{"compound": "TlMg2Ba", "space_group": "Fm-3m", "system": "(110)-oriented surface, t_film = 10.8 Å", "method": "PET-OMat-S (machine-learned potential)", "surface energy [J/m2]": 0.25}
{"compound": "scandium aluminate", "space_group": "C2/m", "system": "(001)-oriented surface, t_film = 11.5 Å", "method": "PBEsol", "remark": "doubtful: it includes the strain energy of another functional's geometry", "surface energy [J/m2]": 1.65}
{"compound": "theta-CuAl2", "system": "(101)-oriented surface, t_film = 3.7 Å", "method": "MACE-MPA-0 (machine-learned potential)", "surface energy [J/m2]": 1.02}
{"compound": "Al2NiPt", "space_group": "P21", "system": "(100)-oriented surface, t_film = 4.7 Å", "method": "MACE-MPA-0 (machine-learned potential)", "surface energy [J/m2]": 1.41}
{"compound": "AlGa2As2Sb", "space_group": "Pmn21", "system": "(100)-oriented surface, t_film = 4.1 Å", "method": "LDA", "remark": "doubtful: it includes the strain energy of another functional's geometry", "surface energy [J/m2]": 0.63}
{"compound": "CaSrGe", "space_group": "Pnma", "system": "(001)-oriented surface, t_film = 18.4 Å", "method": "PBEsol+D3(BJ)", "remark": "doubtful: it includes the strain energy of another functional's geometry", "surface energy [J/m2]": 1.03}
{"compound": "CuPt-type Ga2AsSb", "system": "(11-20)-oriented surface, t_film = 8.5 Å", "method": "r2SCAN", "remark": "doubtful: it includes the strain energy of another functional's geometry", "surface energy [J/m2]": 0.57}
{"compound": "orthorhombic ZnGeN2", "space_group": "Pna21", "system": "(100) surface, 13.8 Å film", "method": "PET-OMAD-S (machine-learned potential)", "surface energy [J/m2]": 1.69}
{"compound": "Sn4Pd", "space_group": "Ccce", "system": "(001)-oriented surface, t_film = 6.4 Å", "method": "PET-OMAD-S (machine-learned potential)", "surface energy [J/m2]": 0.74}
{"compound": "Zr2HfN3", "space_group": "C2/m", "system": "(010)-oriented surface, t_film = 9.6 Å", "method": "optB88-vdW", "remark": "doubtful: it includes the strain energy of another functional's geometry", "surface energy [J/m2]": 3.00}
{"compound": "Fe2Co", "space_group": "Fmmm", "system": "(100) surface, 7.1 Å film", "method": "PBE", "surface energy [J/m2]": 2.51}
{"compound": "Na2ClF", "space_group": "P4/mmm", "system": "(110)-oriented surface, t_film = 5.3 Å", "method": "PBEsol", "surface energy [J/m2]": 0.14}